| Compound | Space group | System | Method | Remark | Result | lab value |
|---|---|---|---|---|---|---|
| rhombohedral KBrCl2 | R-3m, no. 166 | - | DFT-HSE06 | - | cell volume per atom 41.1 Å^3/atom | - |
| tetragonal Zr2VZn | P4/mmm, no. 123 | - | DFT-HSE06 | - | theoretical band gap 0.00 eV | - |
| Ga3AlSb3As | Pm | - | DFT-r2SCAN | without LO-TO splitting | ω_max(Γ) 334 1/cm | - |
| epsilon-InSe | P-6m2, no. 187 | uniaxial strain ε = +1% along [11-20] | r2SCAN+D3(BJ) | - | frequency of the lowest Γ-point optical mode (negative values denote imaginary frequencies) 17.28 1/cm | - |
| BaCaZnBi2 | Cmc21 | +0.5% biaxial strain in the (001) plane | PET-OMAD-S+D3(BJ) (machine-learned potential) | - | frequency of the lowest Γ-point optical mode (negative values denote imaginary frequencies) 40.15 1/cm | - |
| SrAl2GaGe | Imm2 | - | optB86b-vdW | doubtful: it includes the strain energy of another functional's geometry | formation energy -0.34 eV per atom | - |
| tetragonal CaZn2WAs4 | I-42m, no. 121 | - | DFT-HSE06 | - | formation energy -0.15 eV per atom | - |
| tetragonal GeS2 | I-42d, no. 122 | - | DFT (LDA) | doubtful: it includes the strain energy of another functional's geometry | formation energy -0.40 eV per atom | GeS2 (phase not stated): formation enthalpy -125.4 kJ/mol (298 K) |
| rhombohedral CdHfN2 | R-3m, no. 166 | -0.8% biaxial strain parallel to (0001) | HSE12 | - | theoretical band gap 3.30 eV | - |
| orthorhombic CrIr2Zn | Cmmm, no. 65 | - | DFT-r2SCAN | - | lattice parameter a 3.868 angstrom; b lattice parameter 3.870 angstrom; lattice parameter c 7.098 angstrom; density ρ 15.69 g/cc; average nearest-neighbor distance ⟨dNN⟩ 2.594 angstrom; average distance d_avg from Cr to the 12 nearest atoms 2.621 angstrom | - |
| trigonal Ga3PSb2 | P3m1, no. 156 | - | PET-OMat-S+D3(BJ) (machine-learned potential) | - | frequency of the lowest Γ-point optical mode (negative values denote imaginary frequencies) 28.16 1/cm | - |
| orthorhombic Ba4Mg2PdAuSn4 | Imm2, no. 44 | - | DFT-r2SCAN | - | formation energy -0.66 eV per atom | - |
| tetragonal SbVO4 | I41/amd, no. 141 | - | DFT-PBEsol | - | hole effective mass (harmonic mean over directions) 0.472 m₀ | - |
| HfV2WN4 | Pmm2 | - | r2SCAN+rVV10 | doubtful: it includes the strain energy of another functional's geometry | formation energy -1.23 eV per atom | - |
| AgGaSe2 | P3m1 | - | MS2 | - | electronic density of states near the Fermi level (within about 0.2 eV) 0.187 states/eV per atom; mean magnitude of the group velocity on the Fermi surface 2.197 10⁵ m/s | - |
| MgRh2PtB | P4/mmm | - | SCAN | - | formation energy -0.56 eV per atom | - |